LAK on r2SCAN geometries predicts that a Zn atom (bonded to 4 O; 3.29 Å from the defect) at interstitial H (charge -1; as H on metal; nearest metals Ga at 1.6 Å, Zn at 3.1 Å, Zn at 3.2 Å, Ga at 3.2 Å and Zn at 3.3 Å) in InGaZnO4 (amorphous, low density, 5.24 g/cm³) (remark: such values missed their lab check; a learned potential made the glass; usually not the lowest form at this charge) has a ⁶⁷Zn C_Q of -19.3 MHz.

r2SCAN+rVV10 gives BF3 adsorbed on chlorinated m-HfO2(-111) (2.3 nm⁻² terminal Cl, 6.9 nm⁻² bridging Cl) (intact molecule, surface coverage 0.76 nm^-2) (remark: not checked against measurements) an adsorption energy (negative if bound) of -0.33 eV.

r2SCAN meta-GGA predicts that Si-site In impurity at the basal 30° Shockley partial dislocation with C core in SiC in P6_3mc (4H polytype, Burgers vector 1/3⟨1-100⟩, line along ⟨11-20⟩, glide plane (0001), core structure: glide set, with its core atoms paired along the line, one defect per 12.3 Å of line) has a shortest interatomic distance to In at the core in charge state -1 of 2.15 Å, a Loewdin partial charge of the indium atom at the dislocation core, for overall defect charge -1 of 0.64 e, a distance r from the core center, most stable site, charge state -1 of 1.5 Å and an excess Voronoi volume, in the undecorated dislocation core, of the lowest-energy site for defect charge -1 of 11.6 %.

HSE06 hybrid DFT gives interstitial tungsten in wurtzite GaN in P6_3mc (μ_tot(q = +1) = 1 μB, μ_tot(q = 0) = 0 μB) (remark: the same atoms are lower as another defect; such barriers missed their lab check, and real ones can be far lower) a classical barrier for electron capture at charge state +1 (configuration-coordinate diagram) of 0.00 eV, a Marcus barrier for conduction-band electron capture by the +1 charge state of 0.00 eV and a nonradiative hole capture barrier in the Marcus approximation, charge state 0 before capture of 2.31 eV.

ωB97M-V/SMD//B3LYP-D4 gives the wet-etch step in which aqueous OH⁻ breaks the Si-O bond of the SiGe oxide model Si(OH)3-OGe(OH)3 (microsolvated by 3 extra waters, 1 mol/L etchant, associative route) (remark: this method missed its lab check; the change with temperature is unreliable) a Gibbs energy of activation at 80 °C taken as the largest increase from the reactants or any preceding minimum of 49.7 kJ/mol and a log10 k (Eyring, per bond, k in s⁻¹, 80 °C, 1 M etchant) of 5.5.

HSE06 ΔSCF on r2SCAN+rVV10 geometries gives an O atom (in CH3O; bonded to C, and to 3 La of the surface; accepting an H bond from O) of reacted MeOH (split into CH3O (on La) and H (on La and O)) on unfunctionalized (0001) face of hexagonal La2O3 (coverage = 0.83/nm2) (remark: not checked against measurements; other products may be lower; a little less sure, as it converged slowly) a ΔBE(O 1s) vs. O bonded to H and C in MeOH(g) of -4.11 eV.

r2SCAN meta-GGA gives vacancy-assisted aluminum migration in ZrN in Fm-3m (substitutional on the Zr site, paired with V_Zr) (remark: not checked against measurements; activation energies built on it missed their lab check) a migration energy for three-dimensional diffusion of 4.01 eV and a highest saddle-point energy for solute jumps, relative to the most stable solute–vacancy pair of 1.88 eV.

one-shot HSE06 on r2SCAN+rVV10 orbitals and geometries gives an isolated slab with 2 metal-atom layers built from bulk P21/c Hf0.5Zr0.5O2 in the (001) orientation (Hf and Zr planes interleaved one by one, at the film's relaxed in-plane lattice constants, as-cut reference areas, both faces bare) (remark: not checked against measurements; the film left that phase as it relaxed, and what it became depends on the search) a surface excess energy per unit area relative to the parent crystal, averaged over both sides of 0.707 J m-2 and an E_rel (reference: bulk monoclinic P21/c) of 586.8 meV per cation.

r2SCAN ΔSCF on r2SCAN+rVV10 geometries gives a surface W atom (bonded to 10 W, and to N of the adsorbate; 0.1 Å above the adsorbate-free surface's top heavy atom; one of 2 alike) beside intact adsorbed imidazole on pristine tungsten (110) substrate (coverage = 0.88/nm2) (remark: its lab check passed, but had no case like this) a BE(W 4f7/2) relative to the Fermi edge with single-line experimental calibration of 31.31 eV, a W 4f7/2 binding energy shift relative to the substrate peak of -0.08 eV, an initial-state contribution to the substrate-referenced tungsten 4f7/2 binding-energy shift of 0.07 eV and a final-state relaxation term in BE(W 4f7/2) − BE(substrate W 4f7/2) of -0.15 eV.

r2SCAN+rVV10//rev-vdW-DF2 predicts that the reaction RhF5* + AlH3F* → RhHF5* + AlH2F* on Rh(111) (remark: this method puts whole depositions too far uphill; a bond is so stretched that an adsorbate may be little more than its pieces; the slab's lower magnetic state isn't used) has a reaction energy at infinite separation of the adsorbed species of 0.83 eV.

CCSD(T)//ωB97X-D3(BJ) predicts that the appearance of O⁺ from gaseous WO2Cl2 under electron impact (co-products: WOCl2 + 2 e⁻) (remark: not checked against measurements; a large triples correction; a ground state's spin is unsure) has an Eth (thermochemical, 0 K) of 20.60 eV.

RPBE predicts that RhAl (CsCl prototype), Σ3 (111)[1-10] symmetric tilt GB, F interstitial (0.61 nm² per solute atom) (remark: not checked against measurements; the fracture surfaces are metastable) has a ΔW_sep per solute atom (Rice-Wang), solute at the most stable site of either fracture surface, negative for embrittlement of -3.19 eV.

ωB97M-V/SMD//B3LYP-D4 with 12 explicit outer waters gives the equilibrium in water between reactants [VO2(OH)2]⁻ + H4SiO4 and products [VO2(H3SiO4)(OH)]⁻ + H2O (ligand, in any protonation state: silicate) (remark: not checked against measurements, and ωB97M-V/SMD's mean absolute error on binding constants is 1.8 log units) a log Keq at 25 °C of 2.5 and a ΔrG° at 25 °C of -14.0 kJ/mol.

ωB97M-V/SMD//B3LYP-D4 with no outer waters predicts that the substitution step from [Hf(C2O4)(OH)2(H2O)3] + C2H2O4 to [Hf(C2O4)2(H2O)4] + H2O in water (ligand, in any protonation state: oxalate) (remark: not checked against measurements, and ωB97M-V/SMD's mean absolute error on binding constants is 8.1 log units) has a log Keq at 25 °C of 11.2 and a ΔrG° at 25 °C of -64.0 kJ/mol.

DFT-LDA gives ZrO2 in the polar orthorhombic Pca2_1 structure with Ta replacing 12.5% of the cations and 3.12% of the cation sites left empty for charge compensation (zero stress, single Zr27Ta4O64 SQS, single domain, axis 1 ∥ long axis, axis 3 ∥ P (fluorite reference)) (remark: not checked against measurements) an elastic modulus C44 of 77 GPa, an elastic modulus C55 of 88 GPa and an elastic modulus C66 of 123 GPa.

r2SCAN+rVV10 gives the reaction La(acac)* + Cl* + Hacac(g) → La(acac)2* + HCl(g) at a top La atom (originally bonded to 8 Cl) on (10-10) surface of LaCl3 (in-plane supercell area: 1.96 nm2) (remark: not checked against measurements) a ligand uptake energy (negative = exothermic) of -0.23 eV.

r2SCAN+rVV10 predicts that 12.5 cat.% Si-doped tetragonal HfO2 (P42/nmc), dopants filling adjacent cation planes in turn normal to the polar-phase b axis (Hf28Si4O64 cell at its equilibrium lattice parameters) (remark: not checked against measurements) has a shortest lattice parameter of the pseudocubic cell of 4.963 Å, an intermediate edge length of the pseudocubic cell of 5.041 Å and a longest cell edge in the pseudocubic setting of 5.118 Å.

PBEsol on r2SCAN+rVV10 geometries predicts that a free-standing rutile (P42/mnm) TiO2(100) slab with 6 cation layers (biaxially strained by -2%, no adsorbates) (remark: not checked against measurements) has a surface energy (mean of both faces, relative to the equally strained crystal) of 0.8 J m-2 and an absolute vacuum-level difference between the two surfaces of 0.01 eV.

RPBE on r2SCAN geometries predicts that one impact of a neutral 5 eV H atom on amorphous SiO2 with 1.4 free OH per nm² (incident along the normal, on a line that passes 0.34 Å from O 0.6 Å below the top and 1.46 Å from Si 1.2 Å below the top, slab at 0 K, at the moment of the greatest force on the projectile) (remark: not checked against measurements; one trajectory, not a mean; a learned potential made the glass) has a potential energy with respect to the substrate at rest and the projectile at infinite separation of 3.88 eV.

LAK ΔSCF on r2SCAN geometries predicts that a Ga atom (neighbours O at 1.83, 1.83, 1.83 and 1.89 Å; nearest metal Zn at 2.82 Å; 3.97 Å from the defect) at interstitial H (charge +1; as a hydroxyl; nearest metals Zn at 2.2 Å, Zn at 2.4 Å, Ga at 2.4 Å, Zn at 2.5 Å and Zn at 2.5 Å) in In-Ga-Zn oxide (amorphous, 1:3:2 metal atomic ratio) (remark: not checked against measurements; a learned potential made the glass; without the cell's charged background, about 0.2 eV higher per unit of positive charge) has a Ga 2p XPS binding energy shift vs. the mean over Ga atoms in the defect-free film of 0.11 eV.

PBEsol ΔSCF on r2SCAN+rVV10 geometries predicts that a C atom (in C4H12NSi; bonded to 3 H and N; one of 2 alike) of reacted SiMe3(NMe2) (split into C4H12NSi (on Mo) and CH3 (on Mo)) on pristine molybdenum (110) substrate (coverage = 0.89/nm2) (remark: its lab check passed, but had no case like this; other products may be lower) has a BE(C 1s) relative to the Fermi edge with single-line experimental calibration of 285.55 eV.

rev-vdW-DF2//r2SCAN+rVV10 gives iPrOH adsorbed on AlN(0001), with NH2 on three in four of the top Al atoms and NH3 on the rest (intact molecule, surface coverage 1.00 nm^-2) (remark: not checked against measurements; the slab has an unscreened polarization field) an adsorption energy (negative if bound) of -0.45 eV.

r2SCAN+rVV10 gives Al/V co-substituted HfO2 (monoclinic, P21/c) with cation fractions of 6.25% and 6.25%, respectively (relaxed lattice parameters and positions (zero stress), one Hf28Al2V2O64 SQS, no configurational averaging) an effective coordination number of O of 3.1 and an average bond length of O of 2.070 Å.

scalar-relativistic MP2 gives an isolated pair of neutral B and Cs atoms (lowest electronic state found, relative to the separate atoms) (remark: not checked against measurements; the basis may hold a barely bound electron too tightly) a pair potential V(r) at r = 0.15 Å of 9035.4 eV and a pair potential V(r) at r = 0.45 Å of 821.8 eV.